Calculated properties

Compound; Case; Theory; Remark; Result
fluorinated alpha-Al2O3(0001), 15.3 F/nm²; "ligand transfer F* + Al(CH3)3 → CH3* + AlF(CH3)2, which hands CH3 to a top Al atom (originally bonded to 3 O and 3 F; already with 1 CH3 in place of as many F), 1.37 nm² cell"; r2SCAN+rVV10; not checked against measurements; "adsorption energy before reaction (negative if bound) -0.45 eV; reaction energy (from the separated reactants to the separated products, in the surface's lowest form found) 1.13 eV"
β-phase Si3N4(0001) at coverages of 6.0 NH2 nm⁻² and 6.0 NH nm⁻²; reaction N-H* + PO(OMe)3 → N-PO(OMe)2* + MeOH (first ligand exchange), 1.50 nm² cell; HSE06-D3(BJ)//r2SCAN+rVV10 with a ωB97M-V cluster correction; not checked against measurements; "adsorption energy before reaction (negative if bound) -0.69 eV; reaction energy (from the separated reactants to the separated products) -0.36 eV; reaction energy (from the separated reactants to the adsorbed products, before desorption) -0.73 eV; desorption energy of the gaseous product 0.38 eV"
hydroxylated (0001) surface of hexagonal La2O3 with 10.0 OH groups per nm²; "reaction O-Ta(NMe2)4* + H2O → O-Ta(NMe2)3(OH)* + HNMe2 (co-reactant's ligand exchange; following O-H* + Ta(NMe2)5 → O-Ta(NMe2)4* + HNMe2; the grafted Ta is bonded to one O of the surface), 1.20 nm² cell"; r2SCAN+rVV10; not checked against measurements; "adsorption energy before reaction (negative if bound) -0.89 eV; reaction energy (from the separated reactants to the separated products) -0.47 eV; reaction energy (from the separated reactants to the separated products, at the best site found) -1.23 eV; reaction energy (from the separated reactants to the adsorbed products, before desorption) -1.03 eV; desorption energy of the gaseous product 0.56 eV"
α-cristobalite SiO2(101) with 4.9 single silanols per nm²; "reaction B-O-H* + ZnEt2 → B-O-ZnEt* + C2H6 (next cycle's ligand exchange; following O-H* + BCl3 → O-BCl2* + HCl and then O-BCl2* + H2O → O-BCl(OH)* + HCl and then O-BCl(OH)* + H2O → O-B(OH)2* + HCl; the grafted B is bonded to one O of the surface), 1.63 nm² cell"; rev-vdW-DF2//r2SCAN+rVV10; not checked against measurements; "adsorption energy before reaction (negative if bound) -0.57 eV; reaction energy (from the separated reactants to the separated products) -1.39 eV; reaction energy (from the separated reactants to the separated products, at the best site found) -1.45 eV; reaction energy (from the separated reactants to the adsorbed products, before desorption) -1.51 eV; desorption energy of the gaseous product 0.12 eV"
hydroxylated monoclinic-phase HfO2(-111) at 2.3 terminal OH, 2.3 bridging OH and 2.3 H2O per nm²; reaction O-H* + WF6 → O-WF5* + HF (first ligand exchange), 1.31 nm² cell; r2SCAN+rVV10; "not checked against measurements; includes a rearrangement of the surface"; adsorption energy before reaction (negative if bound) -2.80 eV
fluorinated wurtzite ZnO(10-10) with 11.9 F/nm²; ligand transfer F* + SiI4 → I* + SiFI3, which hands I to a top Zn atom (originally bonded to 4 F and 1 O), 1.34 nm² cell; rev-vdW-DF2//r2SCAN+rVV10; "not checked against measurements; the surface is metastable, as it has a lower form"; "adsorption energy before reaction (negative if bound) -0.51 eV; reaction energy (from the separated reactants to the separated products) -1.29 eV; reaction energy (from the separated reactants to the adsorbed products, before desorption) -1.71 eV; desorption energy of the gaseous product 0.42 eV"
rutile SnO2(110), hydroxylated with 4.7 terminal OH/nm² and 4.7 bridging OH/nm²; reaction OH* + H2S → SH* + H2O (surface group's replacement), 1.29 nm² cell; HSE06-D3(BJ)//r2SCAN+rVV10; "not checked against measurements; sensitive to the slab's thickness"; "adsorption energy before reaction (negative if bound) -0.42 eV; reaction energy (from the separated reactants to the separated products) -0.33 eV; reaction energy (from the separated reactants to the adsorbed products, before desorption) -0.63 eV; desorption energy of the gaseous product 0.30 eV"
non-passivated silicon(111)-(2×2) bearing adatoms and rest atoms; etch step NF3(g) → F (on 1 Si) + NF2 (on 1 Si) (NF3 breaking its N-F bond), 1.54 nm² cell; HSE06-D3(BJ)//r2SCAN+rVV10; not checked against measurements; "adsorption energy before reaction (negative if bound) -0.16 eV; reaction energy (from the separated reactants to the product) -4.96 eV"
bare Au(111); reaction SiH4 → SiH3* + H* (dissociative adsorption), 1.16 nm² cell; rev-vdW-DF2//r2SCAN+rVV10; not checked against measurements; "adsorption energy before reaction (negative if bound) -0.23 eV; reaction energy (from the separated reactants to the product) -0.15 eV; reaction energy (from the separated reactants to the product, at the best site found) -0.25 eV"
uncovered TiN(100) surface; reaction AlMe2Cl → AlMeCl* + Me* (dissociative adsorption), 1.16 nm² cell; r2SCAN+rVV10; "not checked against measurements; its electronic state is in doubt"; "adsorption energy before reaction (negative if bound) -2.41 eV; reaction energy (from the separated reactants to the product) -0.55 eV; reaction energy (from the separated reactants to the product, at the best site found) -1.13 eV"
(100)-oriented β-ZrF4 surface; ligand transfer F* + Al(C2H5)3 → C2H5* + AlF(C2H5)2, which hands C2H5 to a top Zr atom (originally bonded to 6 F), 1.54 nm² cell; ωB97M-V//r2SCAN+rVV10; not checked against measurements; "adsorption energy before reaction (negative if bound) -0.95 eV; reaction energy (from the separated reactants to the adsorbed products, before desorption) -1.87 eV; reaction energy (from the separated reactants to the separated products, in the surface's lowest form found) -0.10 eV"
(100)-oriented germanium (2×1 surface, 1 OH + 1 H on each dimer, all OH on one side of the dimer row); etch step (*Ge)2(*GeH)Ge(OH) + HCl(g) → (*Ge)2(*GeH)GeCl + H2O(g) (HCl replacing OH), at the Ge that starts bonded to O at 1.80, Ge at 2.44, Ge at 2.45 and Ge at 2.52 Å, whose 1.80 Å bond breaks, 1.28 nm² cell; HSE06-D3(BJ)//r2SCAN+rVV10 with a ωB97M-V cluster correction; "not checked against measurements; a proton is already shared or passed in the adsorbed state"; adsorption energy before reaction (negative if bound) -0.69 eV
CdF2 (111); ligand transfer F* + AlCl(CH3)2 → Cl* + AlF(CH3)2, which hands Cl to a top Cd atom (originally bonded to 7 F), 1.50 nm² cell; HSE06-D3(BJ)//r2SCAN+rVV10; not checked against measurements; "adsorption energy before reaction (negative if bound) -2.06 eV; reaction energy (from the separated reactants to the separated products) -1.06 eV"
clean (11-20) surface of AlN; "reaction Mg(C5H5)2(g) → MgC5H5* + C5H5* (dissociative adsorption; MgC5H5 goes to the N atom and C5H5 to the Al atom) at two top atoms that face each other across a trough (bare Al and bare N), 1.07 nm² cell"; RPBE//r2SCAN+rVV10; "not checked against measurements; crowded by its periodic images"; adsorption energy before reaction (negative if bound) -0.22 eV
hydroxylated (001) surface of anatase TiO2, bearing 4.7 terminal OH groups per square nanometre; reaction OH* + NH3 → NH2* + H2O (surface group's replacement), 1.28 nm² cell; HSE06-D3(BJ)//r2SCAN+rVV10; not checked against measurements; "adsorption energy before reaction (negative if bound) -0.83 eV; reaction energy (from the separated reactants to the separated products) 0.74 eV; reaction energy (from the separated reactants to the adsorbed products, before desorption) 0.32 eV; desorption energy of the gaseous product 0.41 eV"
unpassivated Pt(111) surface; "reaction Ru(dmbd)(CO)3 → Ru(dmbd)(CO)2* + CO* (dissociative adsorption; dmbd = 2,3-dimethylbutadiene), 1.07 nm² cell"; RPBE//r2SCAN+rVV10; "not checked against measurements; a bond of the adsorbed molecule has already changed; its electronic state is in doubt"; adsorption energy before reaction (negative if bound) -0.06 eV
SrF2(111); ligand transfer F* + Hacac → acac* + HF, which hands acac to a top Sr atom (originally bonded to 7 F), 1.29 nm² cell; ωB97M-V//r2SCAN+rVV10; not checked against measurements; "adsorption energy before reaction (negative if bound) -0.91 eV; reaction energy (from the separated reactants to the separated products) 0.32 eV; reaction energy (from the separated reactants to the adsorbed products, before desorption) -0.09 eV; desorption energy of the gaseous product 0.42 eV"
amorphous Si2N2O surface with 1.7 NH2/nm², 3.4 OH/nm² and 3.4 NH/nm²; etch step (*NH)2(*O)Si(OH) + H2O(g) → (*NH)(*O)Si(OH)2 + *NH2 (H2O breaking the Si-N back bond, with a neighbouring group of the surface as the proton's relay), at the Si that starts bonded to O at 1.62, O at 1.66, N at 1.70 and N at 1.73 Å, whose 1.73 Å bond breaks, 1.18 nm² cell; RPBE//r2SCAN+rVV10; "not checked against measurements; one patch of a glass that a learned potential made; one site of one small amorphous model; the surface is metastable, as it has a lower form"; "adsorption energy before reaction (negative if bound) -0.28 eV; reaction energy (from the separated reactants to the product, at the best site found) -0.27 eV"
clean (110) surface of GaAs; "reaction PH2C(CH3)3(g) → PHC(CH3)3* + H* (dissociative adsorption; PHC(CH3)3 goes to the Ga atom and H to the As atom) at two bonded surface atoms (bare Ga and bare As), 1.35 nm² cell"; HSE06-D3(BJ)//r2SCAN+rVV10; not checked against measurements; "adsorption energy before reaction (negative if bound) -1.42 eV; reaction energy (from the separated reactants to the product) -0.83 eV"
LaF3(0001); ligand transfer F* + AlH(CH3)2 → H* + AlF(CH3)2, which hands H to a top La atom (originally bonded to 9 F), 1.33 nm² cell; HSE06-D3(BJ)//r2SCAN+rVV10; not checked against measurements; adsorption energy before reaction (negative if bound) -1.87 eV
unpassivated Ta(110) surface; reaction CCTBA → CO* + C11H10Co2O5* (dissociative adsorption), 1.23 nm² cell; r2SCAN+rVV10; not checked against measurements; "adsorption energy before reaction (negative if bound) -10.34 eV; reaction energy (from the separated reactants to the product) -10.35 eV"
h-BN monolayer; reaction H2O → OH* + H* (dissociative adsorption), 1.35 nm² cell; RPBE//r2SCAN+rVV10; not checked against measurements; "adsorption energy before reaction (negative if bound) 0.03 eV; reaction energy (from the separated reactants to the product) 1.43 eV"
α-AlF3(01-12) with one added AlF3 unit; ligand transfer F* + SiI(CH3)3 → I* + SiF(CH3)3, which hands I to the added Al atom (originally bonded to 5 F), 1.92 nm² cell; RPBE//r2SCAN+rVV10; not checked against measurements; "adsorption energy before reaction (negative if bound) 0.03 eV; reaction energy (from the separated reactants to the adsorbed products, before desorption) 0.29 eV; reaction energy (from the separated reactants to the separated products, in the surface's lowest form found) 0.01 eV"
Si0.5Ge0.5(100), with OH on each dimer's Si and H on its Ge, on alternate sides of the row; "reaction O-H* + Si2Cl6 → O-Si(SiCl3)Cl2* + HCl (first ligand exchange; SiCl3 = trichlorosilyl), 1.22 nm² cell"; rev-vdW-DF2//r2SCAN+rVV10; "not checked against measurements; one random arrangement of the alloy"; "adsorption energy before reaction (negative if bound) -0.50 eV; reaction energy (from the separated reactants to the separated products) -0.58 eV; reaction energy (from the separated reactants to the separated products, at the best site found) -0.66 eV; reaction energy (from the separated reactants to the adsorbed products, before desorption) -0.80 eV; desorption energy of the gaseous product 0.22 eV"
diamond(001)-2×1, otherwise covered with H; "reaction C2H2(g) → C2H2* (addition to dangling bonds; one C atom bonds to the bare site) at a bare C atom, a neighbouring C bears H, 1.01 nm² cell"; RPBE//r2SCAN+rVV10; not checked against measurements; "adsorption energy before reaction (negative if bound) 0.00 eV; reaction energy (from the separated reactants to the product) -0.73 eV"
otherwise clean GaN(11-20); "reaction NH3(g) + C2H5* → NH2* + C2H6(g) (exchange with a surface group; the molecule's H atom bonds to the surface group's C atom, and the rest of the molecule stays on the surface) at a surface Ga atom, a neighbouring N bears H, 1.14 nm² cell"; ωB97M-V//r2SCAN+rVV10; not checked against measurements; "adsorption energy before reaction (negative if bound) -1.89 eV; reaction energy (from the separated reactants to the separated products) 0.31 eV; reaction energy (from the separated reactants to the separated products, at the best site found) -0.55 eV; reaction energy (from the separated reactants to the adsorbed products, before desorption) -0.14 eV"
otherwise clean InN(10-10); "reaction H2(g) + CH3* → H* + CH4(g) (exchange with a surface group; the molecule's H atom bonds to the surface group's C atom, and the rest of the molecule stays on the surface) at a surface In atom, a neighbouring N bears H, 1.61 nm² cell"; r2SCAN+rVV10; not checked against measurements; "adsorption energy before reaction (negative if bound) -0.16 eV; reaction energy (from the separated reactants to the separated products) 0.10 eV; reaction energy (from the separated reactants to the adsorbed products, before desorption) -0.25 eV; desorption energy of the gaseous product 0.35 eV"
otherwise hydrogen-covered 4H-SiC(000-1); reaction SiF4(g) → SiF3* + F* (dissociative adsorption) at two neighbouring top atoms (bare C and bare C), 0.98 nm² cell; RPBE//r2SCAN+rVV10; not checked against measurements; "adsorption energy before reaction (negative if bound) 0.16 eV; reaction energy (from the separated reactants to the product) -1.14 eV"
fluorinated m-ZrO2(-111), F areal density 18.0 × 10¹⁴ cm⁻²; "ligand transfer F* + AlCl(CH3)2 → Cl* + AlF(CH3)2, which hands Cl to a top Zr atom (originally bonded to 5 F and 3 O; already with 2 Cl in place of as many F), 1.33 nm² cell"; RPBE//r2SCAN+rVV10; "not checked against measurements; the starting surface has a lower form; the surface is metastable, as it has a lower form"; "adsorption energy before reaction (negative if bound) 0.00 eV; reaction energy (from the separated reactants to the adsorbed products, before desorption) 0.38 eV"
amorphous InGaZnO4 with a surface OH density of 6.9 nm⁻²; reaction OH* + EtSH → SEt* + H2O (surface group's replacement), 1.16 nm² cell; r2SCAN+rVV10; "not checked against measurements; one patch of a glass that a learned potential made"; "adsorption energy before reaction (negative if bound) -0.84 eV; reaction energy (from the separated reactants to the separated products, at the best site found) -0.64 eV; reaction energy (from the separated reactants to the adsorbed products, before desorption) -1.00 eV"
HfF4(100) with one added HfF4 unit; ligand transfer F* + Hacac → acac* + HF, which hands acac to the added Hf atom (originally bonded to 6 F), 1.52 nm² cell; RPBE//r2SCAN+rVV10; not checked against measurements; "adsorption energy before reaction (negative if bound) -0.06 eV; reaction energy (from the separated reactants to the separated products) -0.13 eV; reaction energy (from the separated reactants to the adsorbed products, before desorption) -0.21 eV; desorption energy of the gaseous product 0.08 eV; reaction energy (from the separated reactants to the separated products, in the surface's lowest form found) -0.51 eV"
zinc-blende ZnS(110), with one H2S for each top Zn, a third of them split into SH and H; reaction S-H* + AlMe3 → S-AlMe2* + CH4 (first ligand exchange), 1.22 nm² cell; r2SCAN+rVV10; "not checked against measurements; the reference surface relaxed to a lower form"; "adsorption energy before reaction (negative if bound) -0.96 eV; reaction energy (from the separated reactants to the separated products) -2.51 eV; reaction energy (from the separated reactants to the adsorbed products, before desorption) -2.68 eV; desorption energy of the gaseous product 0.17 eV"